## a-HfO2 with an OH site density of 6.7 sites/nm², reaction O-H* + Mo(NtBu)2(NMe2)2 → O-Mo(NtBu)2(NMe2)* + HNMe2 (Mo(NtBu)2(NMe2)2 = bis(tert-butylimido)bis(dimethylamido)molybdenum), slab cell with a surface area of 2.39 nm²
ωB97M-V//r2SCAN+rVV10 results
remark: r2SCAN+rVV10 missed its lab check on barriers; one patch of a glass that a learned potential made
surface reaction barrier starting from the adsorbed state: 0.40 eV
transition-state energy relative to the separated reactants: -1.47 eV

## bare TiC(100), tricarbonyl(trimethylenemethane)ruthenium adsorbed on a full inhibitor layer of butanethiol (bound by BuSH → C4H9S* + H*; 2.5 per nm²), 1.21 nm² cell, gas at 10 Pa
transition-state theory on rev-vdW-DF2//r2SCAN+rVV10 results
remark: not checked against measurements; with estimated vibrations
log10 θeq of the intact molecule at 250 °C, neglecting reactions: -9.4

## α-cristobalite SiO2(101) with 4.9 NH2 per nm², reaction N-H* + RuCp2 → N-Ru(C5H5)* + CpH (RuCp2 = bis(cyclopentadienyl)ruthenium), 1.63 nm² cell
r2SCAN+rVV10 results
remark: this method missed its lab check on barriers; a higher saddle may lie on the way; the slab has a lower form; the surface is metastable, as it has a lower form
surface reaction barrier starting from the adsorbed state: 2.52 eV
transition-state energy relative to the separated reactants: 1.71 eV

## H-terminated Si(110) (one H per top-layer Si atom), (cyclopentadienyl)tris(dimethylamido)hafnium adsorbed, slab cell with a surface area of 1.25 nm²
transition-state theory on optB88-vdW//r2SCAN+rVV10 results
remark: not checked against measurements
log10 k_des (k_des in s⁻¹) for desorption of the intact molecule at 150 °C: 10.4
log10 k_des (k_des in s⁻¹) for desorption of the intact molecule at 250 °C: 12.1

## pristine NiAl(110), reaction Hf(NMe2)4 → Hf(NMe2)3* + NMe2* (Hf(NMe2)4 = tetrakis(dimethylamido)hafnium) at a full inhibitor layer of butanethiol (bound by BuSH → C4H9S* + ½ H2; 6.5 per nm²), A = 0.92 nm², P = 10 Pa
transition-state theory on optB88-vdW//r2SCAN+rVV10 results
remark: not checked against measurements; a product has no bond to the surface, and might desorb; a surface atom is drawn up, over an unknown barrier; an inhibitor lifts off the surface, over an unknown barrier; an unconfirmed saddle; crowded by its periodic images; includes a rearrangement of the surface; the product can fall back, so it assumes a further step that takes 1 s; with estimated vibrations
log10(r_net / s⁻¹) per site at 150 °C, competing reactions neglected: -27.1
log10(r_net / s⁻¹) per site at 250 °C, competing reactions neglected: -25.7
log10(r_net / s⁻¹) per site at 350 °C, competing reactions neglected: -24.7

## clean NiSi(010) facet (space group No. 62 in the Pnma setting, shortest lattice vector b), reaction MoCl5 → MoCl4* + Cl* at a full inhibitor layer of butanethiol (bound by BuSH → C4H9S* + H*; 4.4 per nm²), slab cell with a surface area of 1.13 nm²
rev-vdW-DF2//r2SCAN+rVV10 results
remark: not checked against measurements; other bonds change too; the slab has a lower form
ΔE_rxn (separated reactants → adsorbed products): -0.42 eV

## bare Cu(100), reaction Ru(tmm)(CO)3 → C7H5O3Ru* + H* (by C-H scission; Ru(tmm)(CO)3 = tricarbonyl(trimethylenemethane)ruthenium), 1.01 nm² cell
optB88-vdW//r2SCAN+rVV10 results
remark: not checked against measurements
ΔE_rxn (separated reactants → adsorbed products): 0.01 eV

## hydroxylated monoclinic ZrO2(-111) facet bearing 4.5 bridging OH groups per square nanometer, reaction O-H* + Ru(EtCp)(dmpd) → O-Ru(EtCp)* + Hdmpd (Ru(EtCp)(dmpd) = (2,4-dimethylpentadienyl)(ethylcyclopentadienyl)ruthenium), A = 1.33 nm², P = 10 Pa
transition-state theory on rev-vdW-DF2//r2SCAN+rVV10 results
remark: this method missed its lab check on sticking probabilities
Arrhenius parameter Ea for the rate constant from the adsorbed state at 250 °C: 1.37 eV
log10 of the forward rate constant from the adsorbed state (s⁻¹) at 250 °C: 1.0
log10 kr (reverse reaction, kr in s⁻¹) at 250 °C: 5.9
log10 of the reactive sticking coefficient at 250 °C: -10.1

## wurtzite-structure (B4) CoO(0001) with 5.7 bridging OH per nm², standing in for the native oxide of cobalt, bis(ethylcyclopentadienyl)ruthenium adsorbed on a full inhibitor layer of 3-hexyne (bound by hexyne + H* → C6H11*; 2.8 per nm²), less one molecule per cell,, A = 1.40 nm², P = 10 Pa
transition-state theory on optB88-vdW//r2SCAN+rVV10 results
remark: not checked against measurements; this method nearly closes the oxide's gap; with estimated vibrations
log10 θeq of the intact molecule at 250 °C, neglecting reactions: -4.0

## amorphous MoO3 with an OH density of 4.1 nm⁻², as a model of native Mo oxide, reaction O-[C5H5N]* + MoO2Cl2 → O-MoOCl2(O[C5H5N])* at a full inhibitor layer of pyridine (bound by pyridine → C5H4N* + H*; 2.0 per nm²), less one molecule per cell,, A = 1.46 nm², P = 10 Pa
transition-state theory on rev-vdW-DF2//r2SCAN+rVV10 results
remark: not checked against measurements; a lower path may exist; a structure isn't fully relaxed; from a constrained structure, not a true saddle; its electronic state is in doubt; one patch of a glass that a learned potential made; with estimated vibrations
log10 of the forward rate constant from the adsorbed state (s⁻¹) at 400 °C: -5.9

## bare TiN(100), bis(acetylacetonato)dicarbonylruthenium adsorbed on a full inhibitor layer of bis(dimethylamino)dimethylsilane (bound by SiMe2(NMe2)2 → SiC4H12N* + C2H6N*; 1.1 per nm²), less one molecule per cell,, 1.78 nm² cell, gas at 10 Pa
transition-state theory on optB88-vdW//r2SCAN+rVV10 results
remark: not checked against measurements; with estimated vibrations
log10 θeq of the intact molecule at 250 °C, neglecting reactions: 0.0

## clean (0001) facet of Ru, reaction Ru(acac)3 → C15H20O6Ru* + H* (by C-H scission; Ru(acac)3 = tris(acetylacetonato)ruthenium) at a full inhibitor layer of acetic acid (bound by AcOH → C2H3O2* + ½ H2; 7.6 per nm²), A = 1.57 nm², P = 10 Pa
transition-state theory on rev-vdW-DF2//r2SCAN+rVV10 results
remark: not checked against measurements; a higher saddle may lie on the way; a product has no bond to the surface, and might desorb; the inhibitors move aside, over an unknown barrier; with estimated vibrations
log10 kr (reverse reaction, kr in s⁻¹) at 250 °C: -0.8

## (0001)-oriented wurtzite ZnO with a hydroxyl-terminated surface carrying 5.6 bridged OH groups/nm², reaction [C6H6N]* + MoCl5 → Cl* + [C6H6N]MoCl4 at a full inhibitor layer of aniline (bound by aniline + OH* → C6H6N* + H2O; 4.9 per nm²), less one molecule per cell,, slab cell with a surface area of 1.44 nm²
HSE06-D3(BJ)//r2SCAN+rVV10 results
remark: not checked against measurements; other bonds change too; the polar slab has an unscreened field; the reference layer relaxed to a lower form
overall reaction energy, separated reactants to separated products: -0.36 eV

## bare cubic TaN(100), distorted, tricarbonyl(2,3-dimethylbutadiene)ruthenium adsorbed, 1.54 nm² cell
r2SCAN+rVV10 results
remark: includes a rearrangement of the surface; its electronic state is in doubt; the adsorbed molecule has a nearly broken bond; the ideal slab's distortion is peculiar to this cell
nearest-neighbour distance from the molecule's C to surface Ta: 2.20 Å
nearest-neighbour distance from the molecule's O to surface Ta: 2.14 Å
max. Δd/d0 of the molecule's Ru-C bonds on adsorption: 47 %
Q_Bader(adsorbate): -1.98 e

## hexagonal La2O3(0001) surface with a hydroxyl density of 10.0 OH/nm², reaction O-H* + Ru(EtCp)2 → O-Ru(EtCp)* + EtCpH (Ru(EtCp)2 = bis(ethylcyclopentadienyl)ruthenium) at a full inhibitor layer of aniline (bound by aniline + OH* → C6H6N* + H2O; 3.3 per nm²), less one molecule per cell,, A = 1.20 nm², P = 10 Pa
transition-state theory on HSE06-D3(BJ)//r2SCAN+rVV10 results
remark: not checked against measurements; other bonds change too; the slab has a lower form; the surface has many forms, and lower ones may exist; with estimated vibrations
log10(r_net / s⁻¹) per site at 150 °C, competing reactions neglected: -24.6
log10(r_net / s⁻¹) per site at 250 °C, competing reactions neglected: -20.2
log10(r_net / s⁻¹) per site at 350 °C, competing reactions neglected: -17.2

## AlN(0001), with NH2 on three in four of the top Al atoms and NH3 on the rest, carrying the product of N-H* + Mo(NMe2)4 → N-Mo(NMe2)3* + HNMe2, reaction Mo(NMe2)3* + H2 → MoH(NMe2)2* + HNMe2, A = 1.00 nm², P = 10 Pa
transition-state theory on optB88-vdW//r2SCAN+rVV10 results
remark: not checked against measurements; its electronic state is in doubt; the polar slab has an unscreened field; the precursor's own reaction is doubtful; the reference surface relaxed to a lower form
log10(r_net / s⁻¹) per site at 150 °C, competing reactions neglected: -12.5
log10(r_net / s⁻¹) per site at 250 °C, competing reactions neglected: -9.6
log10(r_net / s⁻¹) per site at 350 °C, competing reactions neglected: -7.7
log10(r_net / s⁻¹) per site at 450 °C, competing reactions neglected: -6.3